Computed values

crystal, symmetry, system, functional, remark, result
substitutional defect In_Sn in an unsupported SnO sheet one monolayer thick, -, -, HSE06, such values missed their lab check, donor level (+1/0) above Ev 0.77 eV; donor level (+1/0) below Ec 3.22 eV; vacuum-referenced (+1/0) charge transition level -5.33 eV; acceptor level (0/-1) above Ev 1.82 eV; acceptor level (0/-1) below Ec 2.18 eV; vacuum-referenced (0/-1) charge transition level -4.28 eV
an O vacancy near the interface of orthorhombic Hf0.5Zr0.5O2(100) on amorphous SiO2, -, "3.0 Å into the orthorhombic Hf0.5Zr0.5O2 from interface 1, at a site bonded to 2 Hf + 2 Zr", HSE06, one site in one model; this method missed its lab check, "(+1/0) charge transition level above the VBM of orthorhombic Hf0.5Zr0.5O2 4.14 eV; transition level below conduction band of orthorhombic Hf0.5Zr0.5O2 (+1/0) 1.43 eV; defect level (+1/0) above EV of a-SiO2 4.74 eV; Ec − E(+1/0), amorphous SiO2 2.73 eV; (0/-1) charge transition level above the VBM of orthorhombic Hf0.5Zr0.5O2 5.08 eV; transition level below conduction band of orthorhombic Hf0.5Zr0.5O2 (0/-1) 0.48 eV"
GaN, -, "chromium interstitial (Cr_i), growth conditions chosen to minimise the dopant's formation energy, Cr chemical potential -0.46 eV referenced to the element", r2SCAN with HSE06 band edges, a lower state may be missing; an unsure finite-size correction; not checked against measurements, formation energy at the VBM for charge state +4 1.06 eV; formation energy at the VBM for charge state +3 0.24 eV; formation energy (EF = Eg/2) 5.06 eV
gas-phase dissociative ionization e⁻ + SiF4(thf) → SiF4⁺ + THF + 2 e⁻, -, thf: tetrahydrofuran, PBE0-D3(BJ)//ωB97X-D3(BJ), not checked against measurements, thermochemical reaction threshold ΔE(0 K) 15.16 eV
"the aqueous conversion of [Cd(HO2)2(H2O)4] (octahedral, singlet, ligand bound by 2 O, protonated at O ×2) to [Cd(HO2)2(H2O)3] (square pyramidal, singlet, ligand bound by 2 O, protonated at O ×2)", -, "balanced by liquid water; ligand, in any protonation state: peroxide", ωB97M-V/SMD//B3LYP-D4 with no outer waters, not checked against measurements, ΔG⦵ at 25 °C -4.1 kJ/mol
alpha-Al2O3, -, "copper replacing aluminum (Cu_Al), lowest-energy structure taken separately for each charge", HSE06, not checked against measurements, "lowest of the three principal elastic dipole components, charge -2, Fermi level pinned to the VBM (positive = lattice dilation) 2.6 eV; intermediate principal value of the elastic dipole tensor (positive = expansive) for charge state -2, Fermi level at the VBM 22.3 eV; P_max(q = -2, EF = E_VBM), largest eigenvalue of the elastic dipole tensor (positive = expansion) 22.3 eV"
(0001)-oriented LaF3 surface, -, "top La atom (originally bonded to 9 F) carrying 1 Br (the surface has 1 F fewer), lateral cell area of 1.33 nm²", r2SCAN+rVV10, -, Bader charge q of the lanthanum atom 2.36 e; outward movement of the La atom 0.01 Å; shortest La–surface bond length 2.42 Å; residual coordination number of the La atom to the surface 8
hexagonal La2O3, P-3m1, Bi on La's site, r2SCAN, -, Bader charge of the Bi atom in charge state 0 1.84 e; Bader charge of the Bi atom in charge state -2 0.69 e; Bader charge of the Bi atom in charge state -3 0.17 e; Bader charge of the Bi atom in charge state -4 -0.34 e